Computed values

Formula	Space group	System	Theory	Remark	Highest-frequency Γ mode without LO–TO splitting [cm^-1]
trigonal CaBiAsO₆	P312	biaxial ε_∥ = +0.5%, (112̄0) plane	DFT-r2SCAN	without LO-TO splitting	660
rhombohedral Ca₂TlIO₆	R3	-	DFT-PBEsol	without LO-TO splitting	660
tetragonal Mn₂CoGa	P4mm	-	DFT-HSE06	doubtful: it relaxed to a cell whose proportions differ from the given one's by over 8%; without LO-TO splitting	236
MnPd2Pb	Fm-3m	+1.2% biaxial strain in the (001) plane	DFT-r2SCAN	without LO-TO splitting	157